According to PBEsol, YTi3O6 (R3) has an E_form of -3.08 eV/atom.

At the HSE06 level, AlGa₃PAs₃ (Pc, No. 7) shows a computed width of the largest electronic gap close to E_F of 0.396 eV and a computed energy separation between the highest filled and lowest empty states of 0.396 eV.

According to r²SCAN+SOC, a (100) slab of GaRhSr (P4/nmm, No. 129) (slab thickness = 4.4 Å) (remark: doubtful) has an electronic DOS in a window of about ±0.2 eV centered on the Fermi energy of 0.639 states/eV per atom.

According to r2SCAN, a neutral V_Al center in AlSc₂YN₄ (R3̄m, No. 166) (32 atoms per supercell) has an average outward displacement of the defect's nearest neighbors of 0.126 angstrom and a largest displacement magnitude among host-lattice atoms of 0.133 angstrom.

According to HSE06, the (100) surface of Sc2NbSi2 (P4/mbm) (13.7 Å film) (remark: doubtful: it includes the strain energy of another functional's geometry) has a specific surface energy of 2.31 J/m².

According to PBEsol+DMFT, MoWV₂S₈ (P6̄m2, No. 187) has a largest long-lived d-shell local moment in the paramagnetic state of 0.481 μB and a largest instantaneous d-shell magnetic moment of 1.810 μB.

At the rev-vdW-DF2 level, a nanosheet of 2H-MoSSe (1 layer thick) shows an E_form of -0.78 eV/atom.

At the r²SCAN+D3(BJ) level, InNbZr₂ (P4/mmm, No. 123) shows an electronic DOS in a window of about ±0.2 eV centered on the Fermi energy of 0.949 states/eV per atom and a mean carrier speed at the Fermi energy of 3.648 10⁵ m/s.

At the r2SCAN level, SnGaBa₂P (P1̄, No. 2) shows a lattice constant a of 4.600 angstrom, a b-axis length of 7.908 angstrom and a cell parameter along the c axis of 10.12 angstrom.

At the HSE06 level, a (110) film of BaSr2Zn (about 8 Å thick (on the ordered crystal's own axes)) shows a computed E_gap of 0.00 eV.

At the r2SCAN level, the (100) surface of GdPtSi (I41md) (8.2 Å film) shows an electronic DOS in a window of about ±0.2 eV centered on the Fermi energy of 0.636 states/eV per atom, a spin polarization P close to the Fermi level of 9.92 % and a highest spin moment of any atom of 6.871 μB.

According to PBE0, Fe3AlInSi3 (P-1) (remark: doubtful) has a computed E_gap of 1.50 eV.

According to r2SCAN, a (110) film of Sc2CoGa (about 9 Å thick, with Cu for the outermost Ga) has an electronic DOS in a window of about ±0.2 eV centered on the Fermi energy of 0.863 states/eV per atom.

According to PBEsol, a (001) slab of AuCsSe₂S (C2/c, No. 15) (slab thickness = 14.1 Å) has a valence band maximum below the vacuum level of 4.83 eV.

According to HSE06, a (010) slab of NiCoB (Fdd2, No. 43) (slab thickness = 9.2 Å) (remark: doubtful: it includes the strain energy of another functional's geometry) has a specific surface energy of 2.43 J/m².

According to PBEsol, a neutral V_Hf center (site 1 of 3) in Hf₆C₅ (R3̄m, No. 166) (in the carbon-rich limit, using a cell of 33 atoms) has an E_form of 2.22 eV.